With r²SCAN ΔSCF on r²SCAN+rVV10 geometries, we obtain for a surface Ir atom (bonded to 9 Ir, and to Cl and Ta of the adsorbate; 0.1 Å above the adsorbate-free surface's top heavy atom; one of 2 alike) beside intact adsorbed TaCl5 on bare (111)-oriented iridium surface (coverage 0.98 per nm²) (remark: its lab check passed, but had no case like this) a core-level Ir 4f7/2 binding energy (from the Fermi level, calibrated to one measured line) of 60.55 eV, a core-level Ir 4f7/2 binding-energy shift (relative to the substrate's own line) of -0.26 eV, an initial-state part of the Ir 4f7/2 shift (relative to the substrate's own line) of -0.30 eV and a final-state (screening) part of the Ir 4f7/2 shift (relative to the substrate's own line) of 0.04 eV.